According to r2SCAN meta-GGA, D024 TiPd3 (space group P63/mmc, No. 194) (structure optimized with r2SCAN) has an average carrier speed at the Fermi level of 4.22 ×10⁵ m/s.

According to harmonic transition-state theory on RPBE//rev-vdW-DF2, the reaction cyclo[CCHCHCHCH]* → CHCHCHCHC* on Ir(111) has a log10 k_fwd (s⁻¹) at 200 °C of 3.9, a log10 k_fwd (s⁻¹) at 300 °C of 5.5, a log10 k_fwd (s⁻¹) at 400 °C of 6.7 and a log10 of the reverse rate coefficient in s⁻¹ at 300 °C of -1.0.

At the DFT-LDA level, orthorhombic Pca2_1 ZrO2 with Al and Sc on 3.12% and 3.12% of the cation sites and compensating V_O on 1.56% of the O sites (no applied stress, Zr30AlScO63 quasirandom supercell (one configuration), homogeneous reversal via polar-spacer layer interchange) (remark: the same calculation in r2SCAN+rVV10 missed its lab check; real films switch at far lower fields) shows an intrinsic coercive field from the maximum slope of the switching path, forward of 9.3 MV/cm and an intrinsic E_c from the steepest slope of the path (backward) of 6.6 MV/cm.

According to transition-state theory on rev-vdW-DF2//r²SCAN+rVV10, the reaction phenol → OPh* + H* (by O-H scission, opening one of the surface's Si-N bonds) on amorphous Si3N4 with 4.3×10¹⁴ cm⁻² NH2 and 4.3×10¹⁴ cm⁻² NH (1.16 nm² periodic slab, gas held at 10 Pa) (remark: this method missed its lab check on sticking probabilities; its edge-sharing tetrahedra may be unusually reactive; one patch of a glass that a learned potential made; the product can fall back, so it assumes a further step that takes 1 s; the slab has a lower form) has a log10 of net reaction events per site per second at 150 °C, disregarding competing reactions of -3.2, a log10 of net reaction events per site per second at 250 °C, disregarding competing reactions of -2.8, a log10 of net reaction events per site per second at 350 °C, disregarding competing reactions of -3.6 and a log10 of net reaction events per site per second at 450 °C, disregarding competing reactions of -4.9.

According to HSE06-D3(BJ)//r²SCAN+rVV10 with a ωB97M-V cluster correction, the reaction O-H* + SiMe3(NHSiMe3) → O-SiMe2(NHSiMe3)* + CH4 (first ligand exchange) on (101) surface of α-cristobalite SiO2 with 4.9 Q³ silanols per nm² (1.63 nm² supercell) (remark: r2SCAN+rVV10 missed its lab check on barriers) has an E_act (adsorbed reactants → TS) of 1.97 eV, a ΔE‡ relative to separated reactants of 0.94 eV, an E(TS) − E(adsorbed products) of 3.39 eV and a largest energy rise from any state to any later state along the reaction coordinate, including product desorption of 1.97 eV.

According to r²SCAN+rVV10, fluorine-covered MgO(111) starting from 13.1 bridge-bonded F per nm², after 2.2 substitutions per nm² of one O by 2 F (0.92 nm² surface cell) (remark: a rebuilt layer, which a real surface needn't reach) has a mean q_Bader of added F (bound to 4 Mg, at least one of them > 0.6 Å above the F) of -0.93 e and a mean F–Mg bond distance for added F coordinated to 4 Mg and lying more than 0.6 Å below at least one of them of 2.080 Å.

According to r²SCAN-D4//ωB97X-D3(BJ), the gas-phase dissociation AlHEt2 → AlEt2 + H (remark: not checked against measurements) has a BDE(0 K) of 3.43 eV.

According to PBE0-D3(BJ) on r²SCAN+rVV10 geometries, the reaction Si-H + H2S → Si-SH + H2 of one molecule with one Si-H bond in amorphous hydrogenated silicon nitride (SiN:H) with 20 atomic percent hydrogen (simulation cell Si44N62H26) (one representative 1.47 Å bond, attacked Si coordinated by 1 H and 3 N, leaving H by 1 Si) (remark: the glass is a bond-switching model; leaves out any barrier to the bond's final parting) has a theoretical supercell bandgap at the Γ point in the transition state of 5.67 eV.

According to PBE0-D3(BJ), the gas-phase reaction B(iPr)Cl2 → BHCl2 + propene has a magnitude of the imaginary frequency at the transition state of 490 cm-1, a breaking C-H bond length in the transition state of 1.727 Å, a breaking B-C bond length in the transition state of 1.791 Å and a forming B-H bond length in the transition state of 1.234 Å.

According to B2GP-PLYP-D3(BJ)//ωB97X-D3(BJ), the gas-phase ion-pair formation e⁻ + TiOBr2 → TiBr2⁺ + O⁻ + e⁻ (remark: not checked against measurements) has a thermodynamic energy threshold E_thr at 0 K of 13.43 eV.

At the HSE06 ΔSCF on r²SCAN+rVV10 geometries level, a C atom (in CF; bonded to F, and to O and Al of the surface) of reacted CF2 (split into CF (on Al and O) and F (on Al)) on bare (0001) surface of α-Al2O3 (surface concentration Γ = 0.73 nm⁻²) (remark: not checked against measurements; other products may be lower; less sure, as electrons probably drifted into a level that the hole pulls down) shows a C 1s BE shift from C with 2 bonded F neighbors in CF2 vapor of -4.25 eV.

At the r2SCAN meta-GGA level, an O atom (neighbours Ga at 1.85 Å (which has 5 O), In at 2.13 Å (5 O), In at 2.20 Å (5 O), In at 2.21 Å (6 O); 2.43 Å from the defect) at interstitial H (charge -1; as H on metal; nearest metals In at 2.0 Å, In at 2.0 Å, In at 2.5 Å, In at 3.0 Å and Zn at 3.1 Å) in amorphous In-Ga-Zn oxide (In:Ga:Zn = 10:1:1) (remark: such values missed their lab check; a learned potential made the glass; usually not the lowest form at this charge) shows a C_Q(¹⁷O) of -2.15 MHz and an asymmetry parameter η of the electric field gradient tensor of 0.59.

At the HSE06 ΔSCF on r²SCAN geometries level, the nearest metal to an H on metal at interstitial H (charge -1) in a-In–Ga–Zn–O with cation ratio In:Ga:Zn = 4:2:3 (remark: not checked against measurements; a learned potential made the glass; without the cell's charged background, about 0.2 eV higher per unit of positive charge; some sites include a lasting rearrangement of the glass; most sites probably have a lower form) shows a mean shift in In 3d core-electron binding energy (ΔCEBE) across 14 sites where the atom is indium, measured from that element's average in the defect-free film of -0.08 eV, an In 3d BE shift vs. the defect-free film's In mean (lowest of 14 In sites) of -0.46 eV, a shift in In 3d core-electron binding energy (ΔCEBE) from the In average of the film without defects, maximum of 14 indium sites of 0.26 eV, a chemical shift of the In 3d binding energy with respect to its average in the defect-free film, averaged over the 6 In atoms bound to 4 O and 1 H of -0.08 eV, a chemical shift of the In 3d binding energy with respect to its average in the defect-free film, averaged over the 8 In atoms bound to 5 O and 1 H of -0.09 eV and a mean shift in Zn 2p core-electron binding energy (ΔCEBE) across 7 sites where the atom is zinc, measured from that element's average in the defect-free film of -0.06 eV.

At the B2GP-PLYP-D3(BJ)//ωB97X-D3(BJ) level, the gas-phase dissociative ionization e⁻ + SO(OH)2 → SO2(OH)⁺ + H + 2 e⁻ (parent molecule: sulfurous acid) (remark: not checked against measurements) shows a thermodynamic energy threshold E_thr at 0 K of 13.15 eV.

According to ωB97X-D3(BJ), gaseous Zn(NEtMe)2⁺ (doublet, cation of: bis(ethylmethylamido)zinc) has a zero-point vibrational energy of 5.989 eV.

According to PBE0-D3(BJ)//ωB97X-D3(BJ), the dissociative (e,2e) ionization of gas-phase IrI(CO)2 to CO⁺ and neutral IrI(CO) (remark: not checked against measurements; includes a large, rough spin-orbit shift; a ground state's spin is unsure) has a thermodynamic energy threshold E_thr at 0 K of 16.63 eV.

According to ωB97M-V//ωB97X-D3(BJ), fragmentation of a free GaBr molecule into the Ga⁻ anion and atomic bromine upon electron capture (remark: not checked against measurements; an atom's spin-orbit lowering may be too small) has a thermodynamic energy threshold E_thr at 0 K of 3.90 eV.

At the LAK on r²SCAN geometries level, an H atom (neighbours In at 1.80 Å (which has 4 O), In at 2.35 Å (4 O); nearest O at 2.66 and 2.70 Å) at an O vacancy holding one H (charge 0; as H on metal; the missing O was bonded to 3 In and 1 Ga; nearest metals In at 2.1 Å, In at 2.4 Å, Ga at 2.6 Å, In at 3.0 Å and In at 3.0 Å) in a-In–Ga–Zn–O with cation ratio In:Ga:Zn = 4:1:1 (remark: not checked against measurements; a learned potential made the glass; this form is never the stable one in HSE06) shows an isotropic hyperfine constant A_iso of ¹H of 50.7 MHz, a smallest-magnitude eigenvalue of the ¹H hyperfine matrix of 47.9 MHz, an A_mid(¹H) (hyperfine principal value of intermediate magnitude) of 48.9 MHz and a principal hyperfine parameter A_ii of ¹H (largest in magnitude) of 55.3 MHz.

At the TASK on r²SCAN+rVV10 geometries level, 2H-WS2:As (P63/mmc, [As] = 7.7×10²⁰ cm⁻³, 2.08% of S sites) (neutral dopants periodically arranged in the layered bulk, cell fixed to the undoped r2SCAN+rVV10 one, spin-orbit interaction omitted) (remark: the same calculation in HSE06 missed its lab check) shows a conductivity effective mass along c for the undoped host with rigid bands at the same hole concentration of 0.923 m_e and a m_opt,⊥c of the pristine host under rigid-band hole doping to the same carrier concentration of 0.698 m_e.

According to scalar-relativistic ωB97M-V, a pair of neutral Cl and Hg atoms in vacuum (lowest electronic state found, relative to the separated-atom limit) (remark: not checked against measurements) has an interaction potential at an internuclear distance of 0.7 Å of 644.7 eV, an interaction potential at an internuclear distance of 0.8 Å of 387.8 eV, an interaction potential at an internuclear distance of 0.9 Å of 237.8 eV, an interaction potential at an internuclear distance of 1 Å of 149.8 eV, an interaction potential at an internuclear distance of 1.1 Å of 96.66 eV and an interaction potential at an internuclear distance of 1.2 Å of 63.20 eV.

According to r²SCAN+rVV10 in VASP, a cluster of 4 Fe atoms on a MoS2 monolayer (lowest-energy isomer identified, without surface reaction) (remark: this method missed its lab check) has an E_bind per atom, free-atom reference (positive = stable) of 2.79 eV.

At the a collision-limit estimate on ωB97M(2)//PBE0-D3(BJ) level, the gas-phase reaction W(OEt)6 → W(OEt)5 + OEt (remark: not checked against measurements) shows a maximum possible log10 k∞ at 200 °C, k∞ in s⁻¹ of -14.4, a maximum possible log10 k∞ at 300 °C, k∞ in s⁻¹ of -8.2 and a maximum possible log10 k∞ at 400 °C, k∞ in s⁻¹ of -3.9.

According to optB88-vdW//rev-vdW-DF2, NH3* dissociation to NH2* and H* on the Ru(0001) surface with 1.3 preadsorbed EtCp ligands per nm² (surface cell area 1.59 nm²) (remark: the same calculation in rev-vdW-DF2 missed its lab check on clean surfaces' barriers) has an energy barrier for the surface reaction from the adsorbed initial state of 1.26 eV and an activation energy of the reverse reaction from the separately adsorbed products of 1.41 eV.

According to ωB97M(2)//PBE0-D3(BJ), the gas-phase reaction RhF3 → RhF2 + F (remark: not checked against measurements) has a ΔH_298K of reaction of 247.5 kJ mol⁻¹.